Q: What does DFT-PBE give for AlIn5N6 (space group Cm, monoclinic)?
A: The ΔEf is -0.09 eV atom⁻¹.

Q: What does DFT-PBEsol give for NiSi2 (space group Fm-3m)?
A: The ΔEf is -0.45 eV atom⁻¹.
Experimentally, NiSi2 (Fm-3m) has a formation enthalpy of -94.5 kJ/mol, or -0.326 eV/atom (298 K).

Task: estimate the DFT-PBEsol result for Sn3CO8 (space group C2, monoclinic).
Answer: calculated lowest direct bandgap 1.785 eV

Task: estimate the MS2 result for AgCu2Sn (space group Amm2, orthorhombic).
Answer: density of states within about 0.2 eV of the Fermi energy 0.255 states/eV per atom